HSE06 predicts that Tc_Ti in tetragonal TiSrO3 (charge +1, spin 1, about C1 symmetry, nucleus: O with 2 Ti at 1.87 to 2.04 Å and 2 Sr at 2.73 Å, 4.37 Å from the atom with the most spin, mean of 2 alike) (remark: some of the distortion may be the host's own) has a ¹⁷O HFC principal value A_ii (lowest in magnitude) of 0.03 MHz, a principal component of A(¹⁷O) with the second-largest magnitude of 0.04 MHz, a principal component of A(¹⁷O) with the largest absolute value of -1.66 MHz and a core-polarisation term of the isotropic ¹⁷O HFCC of 0.37 MHz. HSE06 gives the Sr_Hf-H_i associate in ordered Hf0.5Zr0.5O2 (space group No. 7) (polar orthorhombic phase, Hf and Zr in alternate (001) planes, charge 0, spin 1/2, about C1 symmetry, nucleus: O with 1 O at 2.08 Å, 2 Zr at 2.21 to 2.31 Å and 2 Hf at 2.23 to 2.24 Å, 2.08 Å from the atom with the most spin) (remark: this charge is never the stable one) a ¹⁷O HFC principal value A_ii (lowest in magnitude) of -14.6 MHz, a principal component of A(¹⁷O) with the second-largest magnitude of -15.1 MHz, a principal component of A(¹⁷O) with the largest absolute value of -192 MHz and a core-polarisation term of the isotropic ¹⁷O HFCC of 50.4 MHz. HSE06 predicts that Cl on O's site next to Y on Al's site in alpha-Al2O3 (space group R-3c) (charge 0, spin 1/2, about C1 symmetry, nucleus: O with 3 Al at 1.79 to 1.90 Å and 1 Y at 2.09 Å, 2.09 Å from the atom with the most spin) (remark: this charge is never the stable one) has a ¹⁷O HFC principal value A_ii (lowest in magnitude) of 4.30 MHz, a principal component of A(¹⁷O) with the second-largest magnitude of 4.76 MHz, a principal component of A(¹⁷O) with the largest absolute value of -8.28 MHz and a core-polarisation term of the isotropic ¹⁷O HFCC of 2.24 MHz. HSE06 gives the N_O-V_O associate in tetragonal GeO2 (charge 0, spin 1/2, about C2v symmetry, nucleus: O with 3 Ge at 1.88 to 1.92 Å, 3.52 Å from the atom with the most spin, mean of 2 alike) (remark: this charge is never the stable one) a ¹⁷O HFC principal value A_ii (lowest in magnitude) of -26.7 MHz, a principal component of A(¹⁷O) with the second-largest magnitude of -26.8 MHz, a principal component of A(¹⁷O) with the largest absolute value of -34.8 MHz and a core-polarisation term of the isotropic ¹⁷O HFCC of 1.57 MHz. HSE06 gives Li on Ga's site next to interstitial H in β-Ga2O3 (space group C2/m) (charge +1, spin 1, on the Ga site with 4 O at a mean 1.84 Å, about Cs symmetry, nucleus: O with 1 Li at 1.88 Å and 2 Ga at 1.89 to 2.00 Å, with the most spin, mean of 2 alike) a ¹⁷O HFC principal value A_ii (lowest in magnitude) of 29.6 MHz, a principal component of A(¹⁷O) with the second-largest magnitude of 30.8 MHz, a principal component of A(¹⁷O) with the largest absolute value of -154 MHz and a core-polarisation term of the isotropic ¹⁷O HFCC of 52.4 MHz. HSE06 gives the Na_Mg-Ti_Mg associate in MgO (charge -1, spin 1, about C2v symmetry, nucleus: O with 6 Mg at 2.10 to 2.11 Å, 4.69 Å from the atom with the most spin, mean of 4 alike) a ¹⁷O HFC principal value A_ii (lowest in magnitude) of -0.25 MHz, a principal component of A(¹⁷O) with the second-largest magnitude of -0.25 MHz, a principal component of A(¹⁷O) with the largest absolute value of -0.63 MHz and a core-polarisation term of the isotropic ¹⁷O HFCC of 0.02 MHz. HSE06 predicts that the C_O-Y_Zr associate in monoclinic ZrO2 (charge 0, spin 1/2, on the O site with 3 Zr at a mean 2.09 Å, about C1 symmetry, nucleus: O with 1 C at 1.44 Å and 3 Zr at 2.24 to 2.26 Å, 1.44 Å from the atom with the most spin) has a ¹⁷O HFC principal value A_ii (lowest in magnitude) of 1.79 MHz, a principal component of A(¹⁷O) with the second-largest magnitude of 3.61 MHz, a principal component of A(¹⁷O) with the largest absolute value of -33.7 MHz and a core-polarisation term of the isotropic ¹⁷O HFCC of 8.80 MHz. HSE06 gives the Mg_In-F_i associate in bixbyite In2O3 (space group No. 206) (charge -1, spin 1/2, on the In site with 6 O at a mean 2.18 Å, about C1 symmetry, nucleus: O with 1 Mg at 2.01 Å and 2 In at 2.18 to 2.26 Å, with the most spin) (remark: a lower, rearranged state exists) a ¹⁷O HFC principal value A_ii (lowest in magnitude) of 79.6 MHz, a principal component of A(¹⁷O) with the second-largest magnitude of 82.3 MHz, a principal component of A(¹⁷O) with the largest absolute value of -311 MHz and a core-polarisation term of the isotropic ¹⁷O HFCC of 112 MHz. HSE06 gives Hf on Si's site next to P on Si's site in alpha-quartz SiO2 (space group P3221) (charge 0, spin 1/2, about C1 symmetry, nucleus: O with 1 P at 1.58 Å and 1 Hf at 1.98 Å, 1.58 Å from the atom with the most spin) (remark: this charge is never the stable one) a ¹⁷O HFC principal value A_ii (lowest in magnitude) of -7.96 MHz, a principal component of A(¹⁷O) with the second-largest magnitude of -8.27 MHz, a principal component of A(¹⁷O) with the largest absolute value of -18.0 MHz and a core-polarisation term of the isotropic ¹⁷O HFCC of 1.93 MHz. HSE06 predicts that Ge on Y's site next to Ge on Y's site in cubic Y2O3 (space group Ia-3) (charge -1, spin 1/2, on the Y site with 6 O at a mean 2.28 Å and the Y site with 6 O at a mean 2.28 Å, about C1 symmetry, nucleus: O with 1 Ge at 1.78 Å and 2 Y at 2.22 to 2.50 Å, 1.78 Å from the atom with the most spin) (remark: this charge is never the stable one) has a ¹⁷O HFC principal value A_ii (lowest in magnitude) of -31.1 MHz, a principal component of A(¹⁷O) with the second-largest magnitude of -31.2 MHz, a principal component of A(¹⁷O) with the largest absolute value of -85.1 MHz and a core-polarisation term of the isotropic ¹⁷O HFCC of 14.2 MHz. HSE06 predicts that the La_Hf-Cu_i associate in monoclinic HfO2 (charge +1, spin 1/2, about C1 symmetry, nucleus: O with 1 Cu at 1.92 Å and 3 Hf at 2.13 to 2.21 Å, 1.92 Å from the atom with the most spin) has a ¹⁷O HFC principal value A_ii (lowest in magnitude) of -23.6 MHz, a principal component of A(¹⁷O) with the second-largest magnitude of -23.9 MHz, a principal component of A(¹⁷O) with the largest absolute value of -74.4 MHz and a core-polarisation term of the isotropic ¹⁷O HFCC of 13.4 MHz. HSE06 predicts that Cu on Zn's site next to a vacancy of O in wurtzite ZnO (space group P63mc) (charge 0, spin 1/2, about Cs symmetry, nucleus: O with 4 Zn at 1.97 to 2.01 Å, 3.12 Å from the atom with the most spin) (remark: this charge is never the stable one) has a ¹⁷O HFC principal value A_ii (lowest in magnitude) of -0.64 MHz, a principal component of A(¹⁷O) with the second-largest magnitude of -0.71 MHz, a principal component of A(¹⁷O) with the largest absolute value of -3.96 MHz and a core-polarisation term of the isotropic ¹⁷O HFCC of 0.66 MHz.